Simulation summary

CuAuWTe4 in P-42c (temperature: 600, bands: hse06, carriers: holes, doping: 19) was studied in strained cells' levels (r2SCAN, without spin-orbit coupling), where its hole deformation potential equals 1.1 eV.
Within strained cells' levels (r2SCAN, without spin-orbit coupling), BaLaThAu₃Bi₄ in Cc (temperature: 300, bands: hse06, carriers: holes, doping: 19) is found to have a hole deformation potential of 0.7 eV.
Ag₂InAlTe₄ in I4̄ (temperature: 600, bands: hse06, carriers: holes, doping: 19) was studied in strained cells' levels (r2SCAN, without spin-orbit coupling), where its hole deformation potential equals 2.2 eV.
inverse perovskite lithium barium hydride (temperature: 900, bands: hse06, carriers: holes, doping: 19) was studied in strained cells' levels (r2SCAN, without spin-orbit coupling), where its hole deformation potential equals 2.1 eV.